First-principles data

r2SCAN+rVV10 gives a (100)-oriented monoclinic SnGeS₃ surface (space group P2₁/c) a VBM depth below vacuum of 5.7 eV.

r2SCAN+rVV10 gives a (010)-oriented orthorhombic K₂ZnTe₂ surface (space group Ibam) a VBM depth below vacuum of 4.1 eV.

r2SCAN+rVV10 predicts that the (001) surface of CsCd4As3 (space group P4/mmm) has a VBM depth below vacuum of 2.1 eV.

DFT-r2SCAN predicts that the (110) surface of Y2Ge2O7 (space group C2/m) has a VBM depth below vacuum of 6.8 eV.

DFT-r2SCAN predicts that a (102)-oriented tetragonal MgCdZn₂Te₄ surface (space group I4̄2m) has a VBM depth below vacuum of 5.6 eV.

r2SCAN+rVV10 predicts that the (010) surface of Nd3Se2I5 (space group Pnma) (remark: 4f levels left out) has a VBM depth below vacuum of 6.5 eV.

r2SCAN+rVV10 gives a (110)-oriented tetragonal Al₂GeTe surface (space group I4̄2d) a VBM depth below vacuum of 5.0 eV.

Experiment gives the (100) surface of Si (Fd-3m) an ionisation energy of 5.3 eV (diamond, single crystal, (100) face, clean 2x1 reconstructed surface). r2SCAN+rVV10 gives a (100)-oriented diamond cubic silicon surface a VBM depth below vacuum of 5.1 eV.

DFT-r2SCAN gives the (001) surface of ErBiO3 (space group Ibca) (remark: 4f levels left out) a VBM depth below vacuum of 3.9 eV.

r2SCAN+U predicts that the (131) surface of Na3BiNi2O6 (space group C2/m) has a VBM depth below vacuum of 4.6 eV.

DFT-r2SCAN gives the (001) surface of Ba2O (space group P4/nmm) a VBM depth below vacuum of 2.1 eV.

r2SCAN+U+rVV10 gives a (010)-oriented γ-Fe₂WO₆ surface a VBM depth below vacuum of 6.4 eV.